bare Mo(110) surface, reaction MoO2Cl2 → MoO2Cl* + Cl* at a full inhibitor layer of hexamethyldisilazane (bound by SiMe3(NHSiMe3) → SiC3H10N* + SiC3H9*; 1.3 per nm²), 1.54 nm² cell | r2SCAN+rVV10 (remark: an unconfirmed saddle; the inhibitors move aside, over an unknown barrier) | min of the two reacting Mo-Cl distances at the TS: 2.52 Å | TS Mo···Cl distance, longer reacting contact: 2.98 Å | d(Mo–Mo) of the reacting atoms at the TS: 2.73 Å
bare W(110) surface, reaction MoOCl4 → MoOCl3* + Cl* at a full inhibitor layer of 3-hexyne (bound by hexyne → C6H9* + ½ H2; 3.4 per nm²), 1.48 nm² cell | r2SCAN+rVV10 (remark: its electronic state is in doubt) | reacting Mo-Cl distance at the transition state: 2.71 Å | reacting Cl-W distance at the transition state: 3.45 Å